Relaxed structures from a DFT study of Sr on Al's site in GaAl7N8 (Cm)

They can include metastable forms and reference structures, such as a clean host or a free molecule. Learned potentials proposed many of the starting structures, and made any amorphous part.

A periodic cell (Al27Ga4N32Sr, charge -1), relaxed in r2SCAN with forces of up to 0.19 eV/Å left:
64
Lattice="-5.0094 -6.2314 -5.3961 5.0094 -6.2314 5.3961 -5.0098 -6.2314 5.3975" pbc="T T T"
Al -5.104 -7.807 -2.711
Al -2.461 -9.397 -1.835
N -4.369 -9.322 -1.849
N -4.879 -6.229 -1.794
Sr -2.516 -6.23 -1.807
Al -2.461 -3.06 -1.836
N -6.95 -9.283 -0.051
Ga -9.999 -12.461 0.002
N -6.914 -12.462 0.024
Ga -5.008 -9.327 -0.015
N -1.898 -9.329 -0.008
Ga 0.044 -6.23 0.049
N -1.898 -3.131 -0.009
N -1.814 -6.23 0.391
N -4.369 -10.93 0.863
Al -2.505 -10.894 0.864
N 0.62 -10.872 0.93
Al -7.487 -10.836 0.856
N 0.634 -7.852 0.947
N -4.393 -7.748 0.931
N 0.634 -4.609 0.948
N 0.619 -1.587 0.93
Al -2.482 -7.801 0.991
Al -2.482 -4.659 0.991
N -6.751 -14.343 2.498
N -6.751 -10.579 2.498
Al -4.95 -14.074 2.655
N -1.982 -14.058 2.651
N -1.983 -10.865 2.652
Al -0.097 -10.884 2.683
Al -4.95 -10.848 2.655
Al -5.01 -7.777 2.713
Al 0.001 -7.801 2.711
Al 0.001 -4.659 2.712
N -1.886 -7.822 2.777
N -1.887 -4.638 2.777
N -4.419 -12.461 3.547
N 0.64 -9.37 3.547
N -4.397 -15.609 3.616
Al -2.528 -15.566 3.597
Al -2.438 -12.462 3.588
Al -2.528 -9.357 3.597
N -4.397 -9.314 3.617
N -4.361 -6.23 3.563
Al -2.47 -6.23 3.61
N 0.586 -6.231 3.591
Al 2.489 -6.229 3.604
N -1.94 -9.409 5.346
Al -5 -15.573 5.4
N -1.987 -12.461 5.446
Al -0.095 -12.462 5.43
Al -5 -9.35 5.4
Ga 0.002 -9.364 5.381
Al 0 -6.23 5.393
N 3.076 -6.23 5.391
Al -2.506 -14.022 6.328
Al -2.507 -10.901 6.329
N 0.616 -10.945 6.326
Al -2.478 -7.856 6.253
N 0.64 -7.762 6.259
Al 2.504 -7.797 6.259
N -1.891 -13.954 8.112
N -1.891 -10.966 8.112
Al 0 -10.914 8.109

A periodic cell (Al27Ga4N32Sr, charge +1, atomic moments summing to 1.5 μB), relaxed in r2SCAN with forces of up to 0.15 eV/Å left:
64
Lattice="-5.0094 -6.2314 -5.3961 5.0094 -6.2314 5.3961 -5.0098 -6.2314 5.3975" pbc="T T T"
Al -5.089 -7.793 -2.705
Al -2.503 -9.436 -1.805
N -4.383 -9.323 -1.848
N -4.739 -6.229 -1.797
Sr -2.372 -6.229 -1.789
N -6.916 -12.462 0.037
N -6.954 -9.297 -0.039
Ga -5.013 -9.327 -0.019
N -1.902 -9.325 -0.013
N -1.903 -3.135 -0.013
N -1.802 -6.231 0.463
Al -7.529 -10.85 0.82
N -4.374 -10.924 0.867
Al -2.501 -10.904 0.867
N 0.606 -10.874 0.928
N 0.623 -7.849 0.942
N -4.402 -7.744 0.923
N 0.621 -4.611 0.943
N 0.604 -1.586 0.928
Al -2.528 -7.869 1.014
Al -2.528 -4.593 1.014
N -6.766 -14.368 2.499
N -6.766 -10.554 2.498
Al -4.906 -14.09 2.649
Al -4.905 -10.833 2.649
N -1.978 -14.048 2.661
N -1.979 -10.877 2.661
Al -0.08 -10.898 2.69
Al -5.008 -7.766 2.712
Al 0.007 -7.801 2.716
Al 0.008 -4.661 2.718
N -1.883 -7.802 2.765
N -1.882 -4.657 2.764
N -4.47 -12.461 3.546
N 0.627 -9.368 3.549
N -4.397 -15.612 3.609
Al -2.519 -15.568 3.597
Al -2.459 -12.462 3.582
Al -2.52 -9.355 3.596
N -4.398 -9.31 3.609
Al 2.506 -9.255 3.591
N -4.366 -6.23 3.567
Al -2.483 -6.23 3.622
N 0.584 -6.232 3.593
Al 2.482 -6.229 3.599
Al -5.002 -15.581 5.396
N -1.988 -12.46 5.42
Al -0.089 -12.461 5.408
N -1.947 -9.394 5.356
Ga -0.005 -9.364 5.377
Al -5.004 -9.342 5.396
Ga -5.007 -6.229 5.394
Al 0.002 -6.23 5.394
N 3.065 -6.23 5.381
Ga -4.886 -12.462 5.453
Al -2.52 -7.842 6.218
Al -2.505 -14.019 6.314
Al -2.507 -10.902 6.314
N 0.606 -10.947 6.319
N 0.634 -7.767 6.263
Al 2.507 -7.787 6.263
N -1.891 -13.965 8.095
N -1.89 -10.957 8.094
Al 0.001 -10.925 8.108

A periodic cell (Al27Ga4N32Sr, charge +3), relaxed in r2SCAN with forces of up to 1.01 eV/Å left:
64
Lattice="-5.0094 -6.2314 -5.3961 5.0094 -6.2314 5.3961 -5.0098 -6.2314 5.3975" pbc="T T T"
Al -5.098 -7.824 -2.721
N -4.372 -9.327 -1.867
N -5 -6.237 -1.795
Al -2.53 -9.469 -1.66
Sr -2.845 -5.547 -1.169
N -1.434 -7.235 -0.612
N -1.951 -3.119 -0.056
Ga -5.014 -9.353 -0.016
Al 0.006 -9.438 0.01
N -6.943 -9.305 0.007
N -1.891 -9.582 0.065
N -4.414 -10.953 0.856
Al -2.564 -11.021 0.922
Al -7.482 -10.882 0.907
N 0.647 -10.922 0.923
Al -2.493 -8.07 0.923
N 0.6 -7.886 0.908
N -4.339 -7.734 0.873
N 0.535 -4.657 0.886
N 0.582 -1.601 0.918
Al -2.7 -4.114 1.277
N -1.998 -14.129 2.608
Al -0.122 -10.866 2.619
N -6.777 -10.665 2.569
Al -4.713 -13.958 2.732
Al -4.954 -10.864 2.65
N -1.962 -10.83 2.653
Al -4.985 -7.758 2.678
N -1.898 -7.777 2.663
Al -0.003 -7.793 2.68
Al 0.008 -4.678 2.687
N -1.879 -4.64 2.768
N -4.181 -12.377 3.477
N 0.651 -9.376 3.525
Al -2.549 -9.344 3.549
Al 2.566 -9.193 3.471
N -4.388 -6.21 3.54
Al -2.51 -6.215 3.539
N -4.396 -15.612 3.59
N -6.482 -14.028 3.609
Al -2.257 -12.439 3.567
N -4.416 -9.293 3.592
N 0.583 -6.237 3.566
Al 2.479 -6.193 3.565
Al -2.505 -15.56 3.689
Ga -4.689 -12.501 5.283
Ga -0.045 -9.33 5.333
N 3.055 -6.261 5.349
Al -5.045 -9.364 5.356
N -1.976 -9.346 5.373
N -1.915 -6.218 5.359
Al -0.018 -6.231 5.362
Al -0.198 -12.503 5.468
N -2.04 -12.444 5.474
Al -2.651 -7.76 5.947
Al 2.469 -7.742 6.222
Al -2.525 -14.031 6.316
Al -2.572 -10.868 6.313
N 0.608 -10.942 6.3
N 0.565 -7.773 6.293
N -1.867 -13.899 8.054
N -1.927 -10.855 8.075
Al -0.054 -10.911 8.112
Ga -0.022 -12.445 10.766

A periodic cell (Al27Ga4N32Sr, charge +3, atomic moments summing to 1.4 μB), relaxed in r2SCAN with forces of up to 0.29 eV/Å left:
64
Lattice="-5.0094 -6.2314 -5.3961 5.0094 -6.2314 5.3961 -5.0098 -6.2314 5.3975" pbc="T T T"
Al -5.093 -7.819 -2.713
N -4.377 -9.334 -1.865
Al -2.534 -9.468 -1.689
Sr -2.807 -5.613 -1.271
N -1.456 -7.372 -0.747
N -1.945 -3.129 -0.055
Ga -0.018 -12.437 -0.016
Ga -5.014 -9.359 -0.018
N -6.937 -9.3 -0.009
Al -0.032 -3.125 -0.03
N -1.898 -9.564 0.053
N -4.41 -10.953 0.869
Al -2.563 -11.017 0.926
Al -7.488 -10.864 0.896
N 0.637 -10.898 0.926
N 0.632 -7.881 0.938
N -4.343 -7.731 0.878
N 0.548 -4.645 0.9
N 0.586 -1.594 0.926
Al -2.51 -8.077 0.95
Al -2.686 -4.173 1.239
N -6.769 -10.605 2.545
N -1.989 -14.119 2.614
Al -0.132 -10.855 2.625
Al -4.769 -13.994 2.732
Al -4.956 -10.846 2.658
N -1.979 -10.824 2.664
Al -4.98 -7.752 2.694
N -1.892 -7.774 2.665
Al 0.007 -7.792 2.694
Al 0.007 -4.681 2.695
N -1.877 -4.65 2.757
N -6.654 -13.984 3.416
N -4.237 -12.399 3.491
N 0.645 -9.373 3.535
Al 2.557 -9.181 3.485
N -4.385 -15.612 3.593
N -0.002 -12.455 3.606
Al -2.254 -12.447 3.561
N -4.408 -9.287 3.606
Al -2.545 -9.336 3.575
N -4.378 -6.209 3.552
Al -2.501 -6.214 3.555
N 0.583 -6.235 3.58
Al 2.481 -6.189 3.575
Al -2.508 -15.562 3.671
Ga -4.589 -12.516 5.332
Ga -0.038 -9.333 5.342
Al -5 -15.63 5.398
N -1.972 -9.33 5.393
N 3.054 -6.258 5.36
N -1.914 -6.213 5.373
Al -0.017 -6.232 5.377
Al -0.201 -12.496 5.463
N -2.061 -12.442 5.474
Al -2.635 -7.747 6.013
Al 2.472 -7.751 6.235
Al -2.501 -14.044 6.337
N 0.609 -10.958 6.293
Al -2.557 -10.853 6.327
N 0.569 -7.775 6.3
N -1.854 -13.889 8.072
N -1.913 -10.863 8.081
Al -0.035 -10.908 8.118

A periodic cell (Al27Ga4N32Sr, atomic moments summing to 0.8 μB), relaxed in r2SCAN with forces of up to 0.12 eV/Å left:
64
Lattice="-5.0094 -6.2314 -5.3961 5.0094 -6.2314 5.3961 -5.0098 -6.2314 5.3975" pbc="T T T"
Al -5.074 -7.803 -2.708
Al -2.472 -9.382 -1.83
N -4.373 -9.331 -1.849
N -4.793 -6.233 -1.793
Sr -2.427 -6.103 -1.739
N -6.951 -9.281 -0.053
N -6.914 -12.461 0.027
Ga -5.007 -9.33 -0.026
N -1.898 -9.336 -0.006
N -1.902 -3.153 -0.014
N -1.803 -6.257 0.451
Al -7.514 -10.843 0.806
N -4.367 -10.931 0.856
Al -2.498 -10.906 0.858
N 0.612 -10.878 0.929
N -4.397 -7.752 0.928
N 0.626 -4.617 0.945
N 0.613 -1.593 0.923
Al -2.506 -7.856 1.009
N 0.633 -7.86 0.951
Al -2.505 -4.637 1.019
N -6.738 -10.528 2.455
N -6.795 -14.266 2.553
Al -4.896 -10.843 2.643
Al -4.973 -14.074 2.66
N -1.965 -14.052 2.655
N -1.983 -10.875 2.658
Al -0.093 -10.898 2.687
Al -5.001 -7.77 2.713
Al 0.005 -7.805 2.718
Al 0.009 -4.663 2.718
N -1.883 -7.824 2.779
N -1.882 -4.652 2.777
N -4.399 -15.604 3.609
Al -2.525 -15.561 3.59
N -4.445 -12.456 3.553
Al -2.447 -12.467 3.585
Al -2.522 -9.36 3.611
N 0.637 -9.379 3.551
N -4.399 -9.316 3.612
Al 2.522 -9.251 3.58
N -4.362 -6.228 3.565
Al -2.475 -6.238 3.616
N 0.588 -6.237 3.593
Al 2.489 -6.222 3.599
Al -5.003 -15.58 5.395
N -1.985 -12.458 5.433
Al -0.09 -12.467 5.419
N -1.945 -9.392 5.366
Ga -0.005 -9.367 5.388
Al -4.998 -9.35 5.401
Ga -4.998 -6.24 5.397
Al 0.003 -6.239 5.394
N 3.071 -6.241 5.384
Ga -4.919 -12.474 5.457
Al -2.504 -14.018 6.318
N 0.616 -10.952 6.324
Al -2.505 -10.899 6.329
Al -2.491 -7.84 6.276
N 0.636 -7.769 6.272
Al 2.505 -7.8 6.267
N -1.883 -13.96 8.099
N -1.892 -10.953 8.109
Al -0.003 -10.916 8.111

A periodic cell (Al27Ga4N32Sr, charge +2, atomic moments summing to 2.2 μB), relaxed in r2SCAN with forces of up to 0.19 eV/Å left:
64
Lattice="-5.0094 -6.2314 -5.3961 5.0094 -6.2314 5.3961 -5.0098 -6.2314 5.3975" pbc="T T T"
Al -5.1 -7.862 -2.746
Al -2.49 -9.446 -1.802
N -4.372 -9.323 -1.842
N -4.841 -6.23 -1.795
Sr -2.442 -6.231 -1.788
N -6.908 -12.461 0.035
N -6.947 -9.298 -0.038
Ga -5.01 -9.337 -0.014
N -1.895 -9.333 -0.008
N -1.895 -3.126 -0.009
N -1.812 -6.23 0.455
Al -7.516 -10.854 0.816
N -4.37 -10.925 0.876
Al -2.498 -10.913 0.862
N 0.615 -10.879 0.924
N 0.626 -7.847 0.942
N -4.39 -7.748 0.915
N 0.626 -4.613 0.942
N 0.615 -1.581 0.924
Al -2.515 -7.879 1.019
Al -2.515 -4.582 1.018
N -6.781 -14.354 2.51
N -6.782 -10.57 2.51
Al -4.923 -14.091 2.649
Al -4.924 -10.832 2.649
Al -0.091 -10.829 2.65
N -1.974 -14.022 2.676
N -1.974 -10.901 2.676
Al -4.996 -7.769 2.712
Al 0.018 -7.791 2.72
Al 0.018 -4.669 2.72
N -1.872 -7.808 2.765
N -1.872 -4.652 2.764
N -4.393 -15.607 3.604
Al -2.517 -15.57 3.602
N -4.511 -12.461 3.55
Al -2.542 -12.462 3.582
Al -2.517 -9.353 3.603
N 0.638 -9.368 3.555
N -4.393 -9.316 3.604
Al 2.52 -9.246 3.594
N -4.354 -6.23 3.56
Al -2.47 -6.229 3.62
N 0.597 -6.23 3.596
Al 2.492 -6.23 3.595
Al -4.994 -15.577 5.39
N -1.985 -12.461 5.393
N -1.937 -9.393 5.358
Ga 0 -9.354 5.383
Al -4.994 -9.346 5.39
Ga -5.002 -6.23 5.38
Al 0.011 -6.23 5.395
N 3.075 -6.23 5.377
Ga -4.899 -12.461 5.461
Al -0.103 -12.462 5.488
Al -2.507 -7.837 6.212
Al -2.505 -14.029 6.312
Al -2.505 -10.894 6.312
N 0.619 -10.943 6.311
N 0.64 -7.766 6.272
Al 2.511 -7.778 6.258
N -1.879 -13.964 8.084
N -1.878 -10.958 8.084
Al 0.014 -10.923 8.108

A periodic cell (Al27Ga4N32Sr, charge -1), relaxed in r2SCAN with forces of up to 0.14 eV/Å left:
64
Lattice="-5.0094 -6.2314 -5.3961 5.0094 -6.2314 5.3961 -5.0098 -6.2314 5.3975" pbc="T T T"
Al -4.994 -7.77 -2.71
N -4.367 -9.341 -1.89
Al -2.497 -9.338 -1.841
N -4.411 -6.216 -1.794
Al -2.488 -6.232 -1.714
Al -2.463 -3.11 -1.713
N -6.838 -9.03 -0.195
N -1.988 -9.309 -0.05
Ga -4.976 -9.307 -0.038
Al -0.092 -9.322 -0.021
Al -5.001 -6.221 0.015
Ga -0.008 -6.239 0.008
Al 0.007 -3.105 0.012
N -1.95 -6.258 0.078
N -1.888 -3.082 0.08
Sr -7.523 -10.927 0.912
N -4.438 -10.941 0.922
Al -2.458 -10.897 0.899
N 0.147 -10.867 0.921
Al -2.526 -7.808 0.908
N 0.627 -7.84 0.909
N -4.389 -7.735 0.937
Al -2.485 -4.666 0.921
N 0.607 -4.642 0.919
N 0.637 -1.567 0.911
N -1.879 -7.856 2.644
N -6.907 -13.993 2.691
Al -5.006 -14.012 2.7
N -1.873 -13.965 2.651
N -1.988 -10.901 2.748
Al -0.102 -10.899 2.732
Al -5.004 -7.791 2.702
Al 0.012 -7.812 2.685
N -1.899 -4.67 2.72
Al -0.001 -4.671 2.698
Al -4.946 -10.908 2.776
N -6.753 -10.908 3.099
Al -2.494 -15.512 3.538
Al -2.459 -6.303 3.541
N 0.62 -6.236 3.538
N -4.416 -15.574 3.597
N -4.355 -12.502 3.589
Al -2.485 -12.474 3.625
N 0.633 -9.36 3.564
N -4.388 -9.307 3.625
Al -2.512 -9.337 3.618
N -4.373 -6.232 3.559
Al 2.495 -6.235 3.554
N -1.745 -6.567 5.193
N 2.977 -6.254 5.349
N -1.888 -12.405 5.414
N -1.944 -9.411 5.406
Ga -0.002 -9.354 5.407
Al 0.062 -6.291 5.354
Ga 4.928 -6.253 5.371
Al -2.483 -13.961 6.275
Al -2.51 -10.912 6.313
N 0.637 -10.934 6.325
Al -2.47 -7.846 6.266
N 0.636 -7.788 6.338
Al 2.5 -7.773 6.307
N -1.895 -14.034 8.092
N -1.879 -10.907 8.093
Al 0.023 -10.905 8.1

A periodic cell (Al27Ga4N32Sr, charge +1, atomic moments summing to 1.5 μB), relaxed in r2SCAN with forces of up to 0.13 eV/Å left:
64
Lattice="-5.0094 -6.2314 -5.3961 5.0094 -6.2314 5.3961 -5.0098 -6.2314 5.3975" pbc="T T T"
Al -4.984 -7.774 -2.704
N -4.365 -9.346 -1.878
Al -2.489 -9.353 -1.843
N -4.409 -6.229 -1.785
Al -2.49 -6.239 -1.735
Al -2.469 -3.123 -1.718
N -6.808 -8.923 -0.24
Ga -4.9 -9.297 -0.037
N -1.985 -9.343 -0.025
Al -0.111 -9.268 -0.045
Al -4.984 -6.218 0.022
Ga -0.007 -6.23 0.004
Al 0.011 -3.123 0.014
N -1.944 -6.262 0.06
N -1.884 -3.094 0.069
Sr -7.502 -10.841 0.807
N -4.488 -10.938 0.916
Al -2.539 -10.903 0.908
N 0.157 -10.87 0.927
Al -2.51 -7.799 0.919
N 0.628 -7.846 0.918
N -4.38 -7.74 0.942
Al -2.479 -4.676 0.916
N 0.615 -4.652 0.928
N 0.633 -1.58 0.918
N -6.902 -14.013 2.701
Al -5.007 -14.008 2.699
N -1.866 -13.97 2.662
N -1.961 -10.903 2.712
Al -5.002 -7.804 2.709
N -1.876 -7.848 2.66
Al 0.011 -7.813 2.702
N -1.898 -4.676 2.736
Al 0.007 -4.683 2.703
Al -4.988 -10.911 2.778
Al -0.08 -10.906 2.805
N -6.811 -10.916 3.003
Al -2.52 -15.518 3.461
Al -2.469 -6.308 3.538
N -4.411 -15.582 3.609
N -4.357 -12.491 3.582
Al -2.488 -12.469 3.612
N 0.634 -9.359 3.573
N -4.392 -9.329 3.62
Al -2.512 -9.338 3.614
N -4.375 -6.238 3.567
N 0.621 -6.244 3.561
Al 2.499 -6.232 3.567
N -1.778 -6.547 5.229
N -1.877 -12.412 5.401
N -1.938 -9.408 5.399
Ga 0.004 -9.357 5.418
Al 0.051 -6.304 5.359
Ga 4.936 -6.308 5.354
N 2.996 -6.23 5.378
Al -2.511 -13.892 6.331
Al -2.506 -10.906 6.316
N 0.642 -10.936 6.334
Al -2.479 -7.859 6.29
N 0.644 -7.783 6.339
Al 2.51 -7.787 6.304
N -1.894 -14.036 8.102
N -1.879 -10.917 8.096
Al 0.015 -10.915 8.099

A periodic cell (Al27Ga4N32Sr, charge +3), relaxed in r2SCAN with forces of up to 0.90 eV/Å left:
64
Lattice="-5.0094 -6.2314 -5.3961 5.0094 -6.2314 5.3961 -5.0098 -6.2314 5.3975" pbc="T T T"
Al -5.044 -7.814 -2.708
Al -2.556 -9.369 -1.854
N -4.465 -9.358 -1.816
N -4.449 -6.246 -1.789
Al -2.655 -6.538 -1.666
N -2.038 -9.282 -0.067
Sr -7.834 -10.723 -0.01
Al -0.19 -9.277 -0.004
N -1.941 -6.266 -0.02
N -1.902 -3.146 0.023
Al 0.013 -3.146 0.019
Ga -4.716 -9.43 0.081
Al -2.524 -4.733 0.828
N -4.202 -11.048 0.88
Al -2.27 -10.928 0.93
N 0.058 -10.863 0.924
N 0.66 -7.876 0.908
Al -2.538 -7.806 0.922
N 0.594 -4.675 0.932
N 0.604 -1.618 0.935
N -4.413 -7.737 0.976
N -6.465 -9.37 1.198
N -6.478 -10.1 2.275
Al -4.698 -10.893 2.634
N -1.856 -7.904 2.625
N -6.944 -14.033 2.666
Al -5.069 -13.997 2.685
N -1.909 -13.99 2.652
Al -0.088 -10.909 2.744
Al 0.024 -7.83 2.701
N -1.939 -4.709 2.679
Al -0.03 -4.693 2.7
N -1.986 -10.94 2.813
Al -5.004 -7.732 2.779
Al -2.741 -15.546 2.926
Al -2.416 -6.404 3.509
N -4.437 -15.583 3.614
N -4.438 -12.476 3.56
Al -2.534 -12.507 3.641
Al -2.5 -9.366 3.633
N 0.658 -9.385 3.564
N -4.406 -9.317 3.625
N -4.312 -6.203 3.619
N 0.565 -6.241 3.561
Al 2.429 -6.109 3.647
Al 2.504 -9.141 3.668
N -1.772 -6.509 5.248
Ga -4.986 -12.482 5.401
N -1.924 -12.53 5.43
Al -0.04 -12.477 5.431
N -1.96 -9.42 5.41
Ga -0.027 -9.382 5.405
Al 0.054 -6.308 5.389
N 3.019 -6.261 5.371
Ga 4.916 -6.32 5.399
Al -2.51 -7.834 6.25
Al 2.498 -7.755 6.229
N 0.607 -10.964 6.338
Al -2.525 -10.933 6.308
N 0.64 -7.844 6.357
Al -2.507 -13.886 6.541
Al -0.041 -10.955 8.108
N -1.914 -10.879 8.092
N -1.885 -13.815 8.267

A periodic cell (Al27Ga4N32Sr, charge +3, atomic moments summing to 3 μB), relaxed in r2SCAN:
64
Lattice="-5.0094 -6.2314 -5.3961 5.0094 -6.2314 5.3961 -5.0098 -6.2314 5.3975" pbc="T T T"
Al -4.987 -7.778 -2.699
N -4.354 -9.341 -1.877
Al -2.478 -9.359 -1.84
N -4.403 -6.22 -1.795
Al -2.522 -6.313 -1.691
N -6.821 -8.985 -0.217
Al -0.09 -9.265 -0.053
Ga -4.888 -9.291 -0.044
N -1.972 -9.341 -0.02
Al -4.981 -6.217 0.025
N -1.921 -6.248 0.059
N -1.867 -3.097 0.058
Sr -7.456 -10.909 0.92
N -4.506 -10.941 0.919
Al -2.521 -10.897 0.904
N 0.194 -10.868 0.925
Al -2.498 -7.8 0.922
N 0.636 -7.847 0.917
N -4.368 -7.739 0.937
Al -2.475 -4.669 0.916
N 0.632 -4.642 0.924
N 0.635 -1.565 0.921
N -6.894 -13.995 2.696
Al -4.99 -14.007 2.697
N -1.863 -13.987 2.678
N -1.975 -10.9 2.71
Al -4.993 -7.8 2.702
N -1.863 -7.827 2.678
Al 0.027 -7.804 2.693
N -1.886 -4.669 2.727
Al 0.021 -4.674 2.698
Al -4.862 -10.906 2.785
Al -0.095 -10.903 2.804
N -6.753 -10.909 3.132
Al -2.529 -15.535 3.465
Al -2.499 -6.271 3.47
N -4.413 -15.578 3.6
N -4.347 -12.493 3.587
Al -2.474 -12.48 3.617
N 0.642 -9.361 3.557
N -4.378 -9.318 3.624
Al -2.498 -9.326 3.613
N -4.379 -6.229 3.562
N 0.635 -6.24 3.552
Al 2.516 -6.217 3.552
Al 2.512 -9.263 3.707
N -1.75 -6.586 5.187
Al 0.147 -6.3 5.347
Ga 4.932 -6.303 5.345
Ga -4.987 -12.459 5.412
N -1.867 -12.422 5.399
N -1.916 -9.381 5.392
Ga 0.027 -9.365 5.419
Al -4.979 -9.348 5.415
N 2.99 -6.226 5.375
Al -2.51 -13.894 6.328
Al -2.493 -10.906 6.308
N 0.653 -10.937 6.329
Al -2.506 -7.903 6.328
N 0.653 -7.785 6.332
Al 2.523 -7.784 6.316
N -1.883 -14.035 8.093
N -1.872 -10.906 8.084
Al 0.016 -10.905 8.09

A periodic cell (Al27Ga4N32Sr, atomic moments summing to 0.8 μB), relaxed in r2SCAN with forces of up to 0.13 eV/Å left:
64
Lattice="-5.0094 -6.2314 -5.3961 5.0094 -6.2314 5.3961 -5.0098 -6.2314 5.3975" pbc="T T T"
Al -4.992 -7.765 -2.705
N -4.374 -9.341 -1.881
Al -2.496 -9.344 -1.828
N -4.418 -6.221 -1.785
Al -2.502 -6.227 -1.735
Al -2.478 -3.122 -1.728
N -6.817 -8.934 -0.219
Ga -4.918 -9.291 -0.03
N -1.988 -9.32 -0.034
Al -0.092 -9.33 -0.005
Ga -0.013 -6.235 0.007
Al 0.003 -3.112 0.011
N -1.952 -6.25 0.065
N -1.891 -3.095 0.068
Sr -7.429 -10.9 0.773
N -4.464 -10.94 0.913
Al -2.472 -10.899 0.907
N 0.24 -10.866 0.924
Al -2.518 -7.8 0.906
N 0.618 -7.837 0.914
N -4.387 -7.727 0.947
Al -2.488 -4.669 0.922
N 0.604 -4.644 0.927
N 0.626 -1.576 0.915
N -6.911 -14.004 2.699
Al -5.012 -14.012 2.708
N -1.872 -13.965 2.661
N -1.97 -10.901 2.734
Al -0.071 -10.9 2.725
N -1.881 -7.853 2.654
Al -5.009 -7.795 2.713
Al 0.01 -7.818 2.693
N -1.903 -4.671 2.745
Al 0 -4.676 2.703
Al -4.974 -10.911 2.773
N -6.799 -10.912 3.011
Al -2.523 -15.503 3.495
Al -2.485 -6.312 3.517
N 0.616 -6.242 3.548
N -4.419 -15.576 3.611
N -4.363 -12.494 3.586
Al -2.489 -12.458 3.616
Al -2.515 -9.35 3.613
N 0.626 -9.357 3.574
N -4.397 -9.321 3.621
N -4.38 -6.235 3.571
Al 2.498 -6.234 3.57
N -1.744 -6.62 5.196
N -1.887 -12.403 5.408
Al 0.014 -12.442 5.414
N -1.943 -9.413 5.402
Ga 0 -9.362 5.41
Al 0.1 -6.31 5.359
N 2.98 -6.249 5.366
Ga 4.934 -6.246 5.389
Al -2.514 -13.912 6.318
Al -2.516 -10.91 6.323
N 0.636 -10.933 6.34
Al -2.497 -7.879 6.301
N 0.641 -7.797 6.348
Al 2.508 -7.784 6.304
N -1.899 -14.031 8.1
N -1.886 -10.909 8.101
Al 0.013 -10.908 8.108

A periodic cell (Al27Ga4N32Sr, charge +2, atomic moments summing to 2.3 μB), relaxed in r2SCAN with forces of up to 0.30 eV/Å left:
64
Lattice="-5.0094 -6.2314 -5.3961 5.0094 -6.2314 5.3961 -5.0098 -6.2314 5.3975" pbc="T T T"
Al -4.998 -7.78 -2.705
N -4.366 -9.342 -1.877
Al -2.489 -9.359 -1.841
N -4.411 -6.22 -1.801
Al -2.522 -6.309 -1.696
N -6.846 -8.99 -0.207
Al -0.091 -9.267 -0.054
Ga -4.933 -9.288 -0.047
N -1.976 -9.347 -0.025
Al -4.992 -6.214 0.017
Ga 0.009 -6.232 0.017
N -1.933 -6.246 0.063
N -1.875 -3.1 0.065
Sr -7.438 -10.904 0.911
N -4.525 -10.939 0.915
Al -2.555 -10.898 0.894
N 0.177 -10.869 0.922
Al -2.51 -7.805 0.913
N 0.626 -7.844 0.917
N -4.381 -7.737 0.93
Al -2.485 -4.67 0.928
N 0.617 -4.644 0.926
N 0.631 -1.567 0.919
N -6.904 -14.004 2.692
Al -5.001 -14.014 2.693
N -1.873 -13.975 2.663
N -1.982 -10.901 2.695
Al -5 -7.793 2.697
N -1.878 -7.844 2.657
Al 0.008 -7.805 2.691
N -1.896 -4.672 2.733
Al 0.007 -4.676 2.701
Al -4.891 -10.907 2.781
Al -0.102 -10.901 2.797
N -6.769 -10.91 3.137
Al -2.523 -15.525 3.484
Al -2.486 -6.291 3.506
N -4.418 -15.581 3.596
N -4.364 -12.495 3.586
Al -2.487 -12.476 3.609
N 0.633 -9.36 3.556
N -4.396 -9.317 3.623
Al -2.51 -9.332 3.606
N -4.381 -6.23 3.558
N 0.623 -6.242 3.553
Al 2.503 -6.22 3.555
Al 2.51 -9.272 3.706
N -1.781 -6.562 5.209
Al 0.081 -6.307 5.346
Ga 4.935 -6.304 5.342
N -1.879 -12.415 5.39
N -1.932 -9.401 5.385
Ga 0.007 -9.362 5.413
Al -4.987 -9.345 5.419
N 2.99 -6.224 5.373
Al -2.511 -13.909 6.313
Al -2.506 -10.91 6.308
N 0.643 -10.935 6.322
Al -2.496 -7.882 6.297
N 0.642 -7.786 6.327
Al 2.511 -7.781 6.309
N -1.892 -14.031 8.092
N -1.88 -10.909 8.085
Al 0.012 -10.908 8.086

A periodic cell (Al27Ga4N32Sr, charge -1), relaxed in r2SCAN with forces of up to 0.11 eV/Å left:
64
Lattice="-5.0094 -6.2314 -5.3961 5.0094 -6.2314 5.3961 -5.0098 -6.2314 5.3975" pbc="T T T"
Al -4.985 -7.846 -2.664
N -4.369 -9.406 -1.855
Al -2.486 -9.357 -1.816
Al -2.465 -6.291 -1.763
Al -2.424 -3.059 -1.759
N -4.272 -6.557 -1.605
N -1.899 -9.36 -0.007
N -6.932 -9.309 -0.031
Ga -5.005 -9.329 -0.033
Al -4.981 -6.303 0.049
Ga -0.006 -6.236 0.041
Al 0.002 -3.108 0.044
N -1.929 -6.238 0.051
N -1.875 -3.112 0.059
Al -7.448 -10.908 0.833
N -4.491 -10.935 0.879
Al -2.61 -10.901 0.879
Al -2.491 -7.812 0.919
N 0.615 -7.843 0.93
Al -2.507 -4.672 0.907
N 0.635 -4.642 0.926
N 0.614 -1.568 0.932
N -4.371 -7.816 0.975
N -6.89 -14.047 2.679
Al -5.023 -14.008 2.69
N -1.887 -14.002 2.71
N -6.953 -10.91 2.705
Al -4.976 -10.908 2.709
N -2.34 -10.899 2.697
Sr 0.011 -10.89 2.699
Al -5.02 -7.794 2.7
N -1.883 -7.815 2.713
Al 0.026 -7.73 2.73
N -1.905 -4.668 2.702
Al -0.007 -4.669 2.688
N -4.408 -15.55 3.516
N -4.371 -6.255 3.491
Al -2.515 -15.568 3.582
N -4.472 -12.494 3.606
Al -2.587 -12.478 3.611
N -4.507 -9.316 3.644
Al -2.614 -9.33 3.607
Al -2.489 -6.24 3.586
N 0.601 -6.167 3.579
Al 2.495 -6.223 3.579
N 0.788 -9.005 3.762
Al -4.984 -15.569 5.308
Ga -5.002 -6.235 5.321
N -1.899 -12.465 5.393
N -1.958 -9.347 5.387
Ga 0.012 -9.287 5.439
N -1.874 -6.27 5.37
Al 0.006 -6.242 5.368
N 3.049 -6.219 5.386
N -4.241 -17.103 5.92
Al -2.499 -14.023 6.3
Al -2.482 -10.909 6.297
N 0.608 -10.94 6.294
Al -2.502 -7.782 6.299
Al 2.513 -7.775 6.312
N 0.632 -7.702 6.36
N -1.875 -13.984 8.075
N -1.875 -10.91 8.088
Al 0.019 -10.909 8.081
